When Sc2AlInSe6 (scandium aluminum indium selenide) (Cm) is calculated with r2SCAN+D3(BJ), the mean electron effective mass is 0.48 m_e. When W2Mo3S5Se5 (Cm) is calculated with optB88-vdW (remark: doubtful), the mean electron effective mass is 0.72 m_e. We ran r²SCAN on Cs3TcO4 (cesium technetium oxide) (I-42m) and found that its mean electron effective mass is 1.23 m_e. When Pb2CdSe3 (lead cadmium selenide) (P-3m1) is calculated with DFT-LDA, the mean electron effective mass is 0.21 m_e.